{"formula": "sulvanite-type copper tantalum telluride", "case": "substitutional bismuth impurity at the tellurium site, 1 in 16", "xc": "PBEsol", "ΔE_sub [eV]": 1.72}
{"formula": "Hf5PtZn4(101) slab", "sg": "P4/mmm", "case": "9.7 Å film", "xc": "PBEsol", "theoretical band gap Eg [eV]": 0.00}
{"formula": "LaPdNi3B", "sg": "P6/mmm", "case": "substitutional cobalt impurity at the nickel site, 1 in 18", "xc": "LDA", "remark": "doubtful: it includes the strain energy of another functional's geometry", "ΔE_sub [eV]": 0.15}
{"formula": "Pd2InO4", "sg": "C2/c", "case": "Sn substituting for In, 1 in 4", "xc": "HSE06", "ΔE_sub [eV]": -0.93}
{"formula": "Cu3Ag3Sn2Sb2", "sg": "Pm", "xc": "HSE06", "theoretical band gap Eg [eV]": 0.00}
{"formula": "Zr5RhZn4(110) slab", "sg": "P4/mmm", "case": "9.4 Å film", "xc": "HSE06", "remark": "doubtful: it includes the strain energy of another functional's geometry", "surface energy σ [J/m²]": 1.79}
{"formula": "Ti2Nb4CN5", "sg": "P1", "case": "P substituting for N (site 1 of 5), 1 in 15", "xc": "HSE12s", "DOS within ~0.4 eV of EF [states/eV per atom]": 0.324}
{"formula": "Ca2Pt3NiGe4", "sg": "P-4m2", "case": "neutral Ge vacancy (site 2 of 3), 30-atom cell", "xc": "HSEsol", "DOS within ~0.4 eV of EF [states/eV per atom]": 0.428}
{"formula": "EuCuOSe", "sg": "P4/nmm", "xc": "r2SCAN", "magnetization M [μB/atom]": 1.54}
{"formula": "Ag2HgGeS3Se(010) slab", "sg": "Cm", "case": "15.9 Å film", "xc": "HSE06", "surface energy σ [J/m²]": 0.26}
{"formula": "Mg3CdTi4N8", "sg": "P1", "xc": "PET-OMat-S+D3(BJ) (machine-learned potential)", "bulk modulus K [GPa]": 142}
{"formula": "lutetium cobaltite perovskite(100) slab", "case": "10.8 Å film", "xc": "r2SCAN", "surface energy σ [J/m²]": 1.89}